{"compound": "L10 FePt", "space_group": "P4/mmm", "system": "at 2 GPa", "method": "GGA-PBEsol", "orbital magnetic moment of the most magnetic element [Bohr magnetons]": 0.061}